Crystal & Case & Method & Shortest bond of S (at its best place at the wall) [Å] & Bader charge of S (at its best place at the wall) [e] & Shortest bond of S (in its preferred domain) [Å] & Bader charge of S (in its preferred domain) [e] \\
\hline
S in place of O at the 180° domain wall on (21-30) in wurtzite ZnO & an IDB* with a kink every 2½ cells, whose step moves those kinks, charge 0, one defect per 89 Å² of wall & r2SCAN+rVV10 & 2.24 & -1.00 & 2.24 & -1.00 \\